First-principles data

- ScAl [Pm-3m], dissolved Ru, rich limits set by the pure elements or spontaneous vacancies, ignoring other compounds: optB86b-vdW on r2SCAN geometries (remark: the same calculation in r2SCAN missed its lab check; this route is in doubt) equilibrium Ea for Al-vacancy-assisted diffusion from the ground-state site, Sc-rich 2.99 eV, Al-rich equilibrium activation enthalpy of diffusion via V_Al, with its most stable site as the zero of energy 3.94 eV
- tetragonal TiAl3 [#139], Be in solid solution, element-rich limits at μi = μi(pure element) or where a vacancy formation energy reaches zero, other compounds neglected: r2SCAN (remark: this method missed its lab check; this route is in doubt) equilibrium Ea for Al-vacancy-assisted diffusion from the ground-state site, Ti-rich 3.11 eV, Al-rich equilibrium activation enthalpy of diffusion via V_Al, with its most stable site as the zero of energy 3.69 eV
- OsAl [Pm-3m], dissolved Hf, rich limits set by the pure elements or spontaneous vacancies, ignoring other compounds: optB86b-vdW on r2SCAN geometries (remark: the same calculation in r2SCAN missed its lab check) equilibrium Ea for Al-vacancy-assisted diffusion from the ground-state site, Os-rich 6.18 eV, Al-rich equilibrium activation enthalpy of diffusion via V_Al, with its most stable site as the zero of energy 7.15 eV
- CuAl2 [I4/mcm], dissolved V, rich limits set by the pure elements or spontaneous vacancies, ignoring other compounds: PBEsol on r2SCAN geometries (remark: the same calculation in r2SCAN missed its lab check; this route is in doubt) equilibrium Ea for Al-vacancy-assisted diffusion from the ground-state site, Cu-rich 1.93 eV, Al-rich equilibrium activation enthalpy of diffusion via V_Al, with its most stable site as the zero of energy 2.27 eV
- PtAl2 [Fm-3m], dissolved Y, rich limits set by the pure elements or spontaneous vacancies, ignoring other compounds: RPBE on r2SCAN geometries (remark: the same calculation in r2SCAN missed its lab check; may not be converged with the cell's size; this route is in doubt) equilibrium Ea for Al-vacancy-assisted diffusion from the ground-state site, Pt-rich 1.15 eV, Al-rich equilibrium activation enthalpy of diffusion via V_Al, with its most stable site as the zero of energy 2.47 eV